Computed values

When Rb3HIBr in C2/m is calculated with r²SCAN+rVV10, the effective electron mass in the b direction is 0.43 m0, the electron effective mass along the c axis is 0.47 m0 and the effective electron mass along a* is 16 m0.
When Na5NbS4Cl2 in Amm2 is calculated with r²SCAN+rVV10, the effective electron mass in the b direction is 1.1 m0, the electron effective mass along the c axis is 1.2 m0 and the electron effective mass along the a axis is 7.4 m0.
When NbMo2O6 in P4_2nm is calculated with r²SCAN+U, the electron effective mass in the ab plane is 2.7 m0 and the electron effective mass along the c axis is 3.8 m0.
We ran DFT (r2SCAN) on Rb3K(CO3)2 in P-3m1 and found that its electron effective mass in the ab plane is 0.65 m0 and its electron effective mass along the c axis is 0.46 m0.
We ran r²SCAN+rVV10 on Tl2MnZr2S6 in C2/m and found that its electron effective mass along the a axis is 0.53 m0, its effective electron mass in the b direction is 1.8 m0 and its conduction-band effective mass normal to the (001) plane is 2.3 m0.
We ran r²SCAN+rVV10 on CsTlSc2Br8 in R-3 and found that its electron effective mass in the ab plane is 8.0 m0 and its electron effective mass along the c axis is 13 m0.
When K3HoBi2Se6 in C2/m is calculated with r²SCAN+rVV10, the electron effective mass along the a axis is 0.34 m0, the effective electron mass in the b direction is 0.35 m0 and the conduction-band effective mass normal to the (001) plane is 9.2 m0.
We ran r²SCAN+rVV10 on LiTl3Pa2Te6 in C2/m and found that its effective mass of electrons at an angle of 7° to the normal of the (100) plane is 5.4 m0, its effective electron mass in the b direction is 7.7 m0 and its electron effective mass along a direction 7° from [001] is 13 m0.